Simulation summary

crystal & space group & theory & formation energy per atom [eV per atom] \\
\hline
NaGeNbO₅ & No. 9 & r2SCAN+rVV10 & -2.44 \\
Ca(SCN)₂ & No. 115 & r²SCAN & -0.43 \\
YAlSe₃ & No. 6 & r2SCAN+rVV10 & -1.57 \\
AgNO₃·H₂O & No. 5 & r2SCAN+rVV10 & -0.60 \\
PdSbPo & No. 146 & r2SCAN+rVV10 & -0.30 \\
Ba2NbN3 & C2/c & r2SCAN+rVV10 & -1.31 \\
K3Si3B2O10Cl & P1 & r²SCAN & -2.72 \\
LuTiB₄ & No. 191 & r²SCAN & -0.93 \\
Ca₃Au₆Ga₅ & No. 71 & r²SCAN & -0.61 \\
AgHg(CO₃)F & No. 1 & r²SCAN & -1.03 \\
RbVMoO₆ & No. 1 & HSE & -2.16 \\
MgGa2Sb2Te & P63/mmc & rev-vdW-DF2 & -0.16 \\
Sr2YCu3O6 & P4/mmm & r2SCAN+rVV10 & -2.18 \\
AgYS₂ & No. 227 & r²SCAN & -1.52 \\
MgPdAl₂ & No. 225 & r²SCAN & -0.31 \\
Fe₂Al & No. 164 & r²SCAN & -0.23 \\